Calculated properties

| compound | space group | system | method | result |
|---|---|---|---|---|
| Zr5AlSi2N | C2/c, No. 15 | spin-orbit: if heavy | phonons alone in r²SCAN, at 300 K | phonon-limited resistivity at 300 K 115.37 μΩ cm; mean free path of electrons at 300 K 3.2 nm |
| Na4Cu2O3 | Cmcm | temperature: 300 | r²SCAN+U | lattice thermal conductivity along c at 300 K by the Boltzmann equation in r2SCAN+U 3.70 W/(m K) |
| KFeS2 | C2/m | - | r²SCAN | formation energy -1.03 eV per atom |
| KZr2Ni2Bi2Sb | P3m1, No. 156 | - | r²SCAN | magnetic moment 0.00 μB per atom |
| NiNb8PTe8 | Pba2, No. 32 | - | r²SCAN+rVV10 | magnetic moment 0.00 μB per atom |
| ordered Na0.25Li2.75P | Pm-3m, No. 221 | - | r²SCAN+rVV10, quasi-harmonic to first order | mean linear thermal expansion at 300 K by r2SCAN 38.9 10⁻⁶/K; mean Grüneisen parameter at 300 K by r2SCAN 1.96; thermal pressure coefficient at 300 K by r2SCAN 4.99 MPa/K |
| Y6N5 | C2/m, No. 12 | (10-1) face | r²SCAN | surface energy 1.10 J/m² |
| Sc4O5F2 | I4cm, No. 108 | - | r²SCAN | density 3.88 g/cm³; energy above competing phases 59 meV/atom; cohesive energy 6.83 eV/atom |
| Y2Au6In | I4/mmm, No. 139 | - | r²SCAN | formation energy -0.65 eV per atom |
| K2TlGaSn4 | Cc | - | HSE | theoretical band gap 0.57 eV |
| W3O7N | Amm2 | - | r²SCAN | contrast of the reflectance between polarisations at 555 nm 8 points |
| MgIn2O4 | Fd-3m | temperature: 300 | Boltzmann equation in PET-MAD, on a structure that the potential relaxed and DFT didn't | mean lattice thermal conductivity at 300 K by the Boltzmann equation in a learned potential 24.57 W/(m K); lattice thermal conductivity in its best direction at 300 K by the Boltzmann equation in a learned potential 24.57 W/(m K); lattice thermal conductivity in its worst direction at 300 K by the Boltzmann equation in a learned potential 24.57 W/(m K); ratio of the best direction's lattice thermal conductivity to the worst's at 300 K by the Boltzmann equation in a learned potential 1.00; mean lattice thermal conductivity with one isotope of each element at 300 K by the Boltzmann equation in a learned potential 24.67 W/(m K); mean width of the phonons, as a share of their frequency, at 300 K by the Boltzmann equation in a learned potential 1.21 % |